Simulation summary

At the rMS-RPBEl level, TaTiSi [P4/mbm] (superlattice with 1/1 periodicity) (remark: doubtful: it includes the strain energy of another functional's geometry) shows a formation energy of -0.64 eV per atom.

At the LAK level, Sr2FeRuO6 [Fm-3m] (remark: doubtful: it includes the strain energy of another functional's geometry) shows a formation energy of -2.32 eV per atom.